Simulation summary

Formula, Space group, System, Theory, Result
MnCoSn intermetallic, #107, -, DFT-PBEsol, density of electronic states g(E) within roughly 0.2 eV on either side of the Fermi level 1.022 states/eV per atom; Fermi-surface average of vF 2.672 10⁵ m/s; degree of spin polarisation around EF -51.11 %; largest single-site spin moment (m_max) 3.135 Bohr magnetons
Ba2MgO6Se, #225, biaxially strained by -2.4% in the (001) plane, DFT-PBEsol, strong optical absorption onset E_onset at 10 μm⁻¹ 5.692 eV; R at 589 nm 14.84 %; refractive index at 589 nm 2.234; Im(ñ) at 589 nm 0.183; refractive index at 193 nm 2.503; Im(ñ) at 193 nm 0.478